perovskite (BaTiO3)_8 containing 2 Ba-site Na and 2 Ti-site Ta, one SQS model, zero stress, Cm phase, pseudocubic setting a ≤ b ≤ c, monodomain state at 0 K, mechanically clamped by r2SCAN+rVV10 with PBEsol's Born charges and ε∞ (remark: this method missed its lab check; seems to include a switch that may be irreversible; the cell is polar, so this may be a frozen ferroelectric's response) -> large-signal permittivity along b over ±1 MV/cm 203, induced dipole moment per unit volume along b at 1 MV/cm (dielectrically stiffer sense) 5.64 μC/cm2, stored energy density ∫E dP from 0 to 1 MV/cm along b, on the stiffer side of the P–E curve 2.71 J/cm³
perovskite KTaO3, (110) film at +2% biaxial strain, space group Cmm2, pseudocubic axes a ≤ b, single domain at 0 K and fixed strain by r2SCAN+rVV10 with PBEsol's Born charges and ε∞ (remark: this method missed its lab check; the cell is polar, so this may be a frozen ferroelectric's response; the soft mode is very sensitive to the pseudopotentials) -> ΔD/(ε_0 ΔE) normal to the film between E = ±1 MV/cm 126, out-of-plane induced polarization at 1 MV/cm 11.09 μC/cm2, out-of-plane energy storage density at 1 MV/cm 4.85 J/cm³
perovskite BaTiO3 with 3 Nd for Ba and 3 Al for Ti in 8 formula units, one quasi-random cell, stress-free, space group P1, pseudocubic axes a ≤ b ≤ c, single domain at 0 K and fixed strain by DFT-LDA (remark: the same calculation in r2SCAN+rVV10 missed its lab check; the cell is polar, so this may be a frozen ferroelectric's response) -> large-signal permittivity along b over ±1 MV/cm 107, induced dipole moment per unit volume along b at 1 MV/cm (dielectrically stiffer sense) 9.32 μC/cm2, stored energy density ∫E dP from 0 to 1 MV/cm along b, on the stiffer side of the P–E curve 4.03 J/cm³, b-axis polarisation at 1 MV/cm relative to zero field (softer sense) 9.49 μC/cm2, stored energy density at 1 MV/cm along the b axis for the softer field polarity 4.25 J/cm³
a (001) superlattice of rock-salt MgO and ZnO, 2 and 2 cation planes in turn, stress-free, space group P4/nmm, pseudocubic axes a ≤ b, single domain at 0 K and fixed strain by GGA-PBEsol (remark: not checked against measurements; r2SCAN+rVV10 misses the rise in permittivity seen in real (Be,Mg)O films) -> dielectric constant κ normal to the layers, averaged over the field range ±1 MV/cm 15.1, field-induced out-of-plane polarization at 1 MV/cm 1.25 μC/cm2, energy-storage density W at E = 1 MV/cm (E ⊥ layers) 0.62 J/cm³
perovskite compound KNbO3, (111) film at +2% biaxial strain, monoclinic Cm, pseudocubic axes named in order a ≤ b ≤ c, single-domain state at 0 K with strain fixed by GGA-PBEsol (remark: the same calculation in r2SCAN+rVV10 missed its lab check; the cell is polar, so this may be a frozen ferroelectric's response) -> ΔD/(ε_0 ΔE) normal to the film between E = ±1 MV/cm 31.5, induced polarization along the film normal at E = 1 MV/cm (stiffer bias polarity) 2.70 μC/cm2, out-of-plane energy storage density at 1 MV/cm (stiffer polarity) 1.35 J/cm³
perovskite (SrTiO3)_8 containing 1 Sr-site Ca and 1 Ti-site Hf, one special quasirandom structure, stress-free geometry, space group P1, pseudocubic a ≤ b ≤ c, mechanically clamped single domain at 0 K by DFT-LDA (remark: the same calculation in r2SCAN+rVV10 missed its lab check; the perovskite cell's tilts and polarity may come from its cation order; seems to include a switch that may be irreversible; the cell is polar, so this may be a frozen ferroelectric's response; omits the quantum motion that keeps real SrTiO3 non-polar) -> c-axis relative permittivity between −1 and +1 MV/cm 181, P(1 MV/cm) − P(0) along c in the stiffer sense 11.79 μC/cm2, charged energy density at 1 MV/cm along c, in the less polarisable sense 4.46 J/cm³, induced dipole moment per unit volume at 1 MV/cm along +c or −c, whichever is dielectrically softer 20.14 μC/cm2, dielectric energy storage density at 1 MV/cm along the more polarizable of the +c and −c directions 6.18 J/cm³
perovskite PbTiO3 with 2 Zr for Ti in 8 formula units, one quasi-random cell, stress-free, space group P4mm, pseudocubic axes a ≤ b ≤ c, single domain at 0 K and fixed strain by GGA-PBEsol (remark: the same calculation in r2SCAN+rVV10 missed its lab check; functionals give different forms of the perovskite cell; the cell is polar, so this may be a frozen ferroelectric's response) -> large-signal permittivity along b over ±1 MV/cm 116, P_ind along b at 1 MV/cm 10.23 μC/cm2, stored energy density at 1 MV/cm along the b axis 5.01 J/cm³
perovskite CaTiO3 with 1 Sc and 1 Ta both substituting for Ti per 8 formula units, lowest-energy config. found, stress = 0, SG P1, pseudocubic a ≤ b ≤ c, single domain, 0 K, const. strain by DFT-LDA (remark: the same calculation in r2SCAN+rVV10 missed its lab check; functionals disagree on how polar it is; the cell is polar, so this may be a frozen ferroelectric's response; r2SCAN+rVV10 overestimates undoped CaTiO3's permittivity) -> dielectric constant along a between fields of ±1 MV/cm 112, field-induced polarization along a at 1 MV/cm (stiffer sense) 8.48 μC/cm2, ESD at 1 MV/cm along a (stiffer bias polarity) 3.84 J/cm³, induced polarization along the a axis at 1 MV/cm for the softer field polarity 11.14 μC/cm2, energy storage density (ESD) at 1 MV/cm in the softer of the ±a directions 4.39 J/cm³